First-principles data

α-quartz silica, S-Sn pair (S_O–Sn_Si), most stable geometry for each charge state by r2SCAN meta-GGA (remark: the supercell may bias an open shell's anisotropy; not checked against measurements) -> lowest principal value of the elastic dipole tensor for q = +1, EF = E_VBM (positive = expansive) 0.2 eV, middle eigenvalue of the elastic dipole tensor, charge state +1, EF at the valence band maximum (positive for lattice expansion) 5.2 eV, highest elastic dipole principal value for the defect with charge +1, Fermi level at the top of the valence band (expansion positive) 11.0 eV
gallium nitride, B-Mn pair (B_Ga–Mn_Ga), charge -1, spin 5/2, about C1 symmetry, nucleus: Ga with 4 N at 1.91 to 1.96 Å, 3.2 Å from the atom with the most spin by HSE06 hybrid DFT (remark: the isotropic part lacks core polarization) -> isotropic hyperfine parameter a(⁶⁹Ga) 7.96 MHz, axial hyperfine coupling constant b of ⁶⁹Ga (with A∥ = a + 2b) 0.60 MHz
shorted capacitor of wurtzite AlN (0001) on Pt(111) and under Ti-ended TiN(111), 8 cation planes thick, fcc Pt and rock-salt TiN strained to fit the film, abrupt single-domain model, polarized toward the top interface by r²SCAN+rVV10 (remark: not checked against measurements; an electrode reconstructed) -> out-of-plane polarization at the film center normalized to the bulk value 98 %
Ga-Zn-O in the amorphous phase (Ga:Zn at. ratio 2:1), O atom (bonded to 2 Ga and 1 Zn at 1.82 to 1.99 Å) (the higher in coupling of 2 such), quenched, defect-free, sample ID 6 by r2SCAN meta-GGA (remark: such values missed their lab check; a learned potential made the glass) -> ¹⁷O quadrupolar coupling constant C_Q 5.51 MHz, η (EFG) 0.27
a 4-atom Rh cluster on bare hexagonal La2O3(0001), lowest form found, unreacted with the surface by r²SCAN+rVV10 (remark: this method missed its lab check) -> per-atom dissociation energy of the supported cluster into isolated adatoms 1.12 eV, adatom detachment energy (one atom, final state an isolated adatom) 1.83 eV, energy per atom relative to the bulk metal 2.26 eV, average binding energy per atom of the supported cluster, free-atom reference (positive = bound) 3.53 eV, energy cost of dividing into two surface-bound clusters with 2 and 2 atoms 2.59 eV
gaseous MoCl5(py), name: pentachloro(pyridine)molybdenum by ωB97M-V//ωB97X-D3(BJ) (remark: not checked against measurements) -> electron affinity (vertical) 3.71 eV
ordered Ga₀.₁₂₅Al₀.₈₇₅N in No. 8, Ag at the Ga position (Ag_Ga), ordered alloy by HSE06 hybrid DFT -> dNN(Ag–N) at q = -2 2.21 Å, off-centre displacement of the Ag atom at charge -2 0.10 Å
trinickel silicide in No. 221, (111) surface plane, L1₂, 16.0 Å slab, relaxed 1×1 cell, cleaved between planes 2.00 Å apart, mixed Ni–Si termination on both faces, Si atom 1.98 Å below the top atom by r2SCAN meta-GGA (remark: r2SCAN probably overstates the clean faces' magnetism) -> atomic displacement along the outward surface normal from the bulk-truncated position 0.02 Å, in-plane displacement from the bulk position 0.00 Å, q_Bader 0.55 e, nearest Si–Ni separation 2.407 Å, atomic moment μat 0.00 Bohr magnetons
amorphous indium gallium zinc oxide with an atomic ratio of In:Ga:Zn = 2:1:2, Zn atom (bonded to 5 O; to 4 O without the defect; 2.60 Å from the defect) at interstitial H (charge -1; as a hydroxyl; nearest metals Ga at 2.3 Å, Ga at 2.5 Å, Ga at 2.6 Å, Zn at 2.6 Å and In at 2.6 Å) by r2SCAN meta-GGA (remark: not checked against measurements; a learned potential made the glass; metals trap two of the electrons, and in HSE06 such forms are almost never as stable as charge +1; includes a lasting rearrangement of the glass; without the cell's charged background, about 0.2 eV higher per unit of positive charge; with the core hole its sign may differ) -> initial-state contribution to the Zn 1s binding energy shift from the average over Zn atoms in the defect-free film -0.12 eV, initial-state contribution to the Zn 1s binding energy shift, referenced to the same atom with no defect present -0.32 eV
3C-SiC in F-43m, B on C's site next to B on Si's site, 3C polytype, charge -1, spin 1/2, about C3v symmetry, nucleus: C with 4 Si at 1.88 to 1.92 Å, 3.15 Å from the atom with the most spin, mean of 3 alike by r²SCAN on HSE06 geometries -> Voronoi atomic spin population ρ 0.030 electrons
(101̄0) surface of β-Si₃N₄ bearing 4.5 NH₂ and 4.5 NH per square nanometer, band of the bend of NH bonded to two Si (mixed with the antisymmetric Si-N stretch of NH bonded to two Si; 5 modes per cell) at the reacting site after the step N-H* + HfCl4 → N-HfCl3* + HCl, in-plane cell area of 1.3 nm² by r²SCAN+rVV10 (remark: such values missed their lab check in r2SCAN+rVV10; the product may have lower forms) -> position of the band's lowest-lying mode in the harmonic approximation 1138 cm-1, harmonic frequency ω of the band's highest-frequency mode 1184 cm-1
In dangling bond with two P and one O back bonds near the interface between Al₂O₃ and In-terminated InP(001), 0.5 Å into the InP from interface 1, the upper cation-terminated (001) face of InP against Al2O3, total charge -1, reaction: In-H + H in a bond of the channel → bare In + H2 by HISS (remark: one path at one site in one model; the bonds that change differ from those named; not checked against measurements) -> energy of the initial state relative to the neutral dangling bond alone, H2 in the gas and an electron at the conduction edge of InP 0.39 eV, energy of the transition state relative to the neutral dangling bond alone, H2 in the gas and an electron at the conduction edge of InP 1.57 eV, energy of the final state relative to the neutral dangling bond alone, H2 in the gas and an electron at the conduction edge of InP -0.05 eV